[HSE06] monoclinic Pb4Sn4Se2Te3S3 in Pm (remark: doubtful: it includes the strain energy of another functional's geometry): enthalpy of mixing ΔH_mix from the R3m end members Pb2Sn2SeTe3 and Pb2Sn2SeS3 = 18.64 meV per atom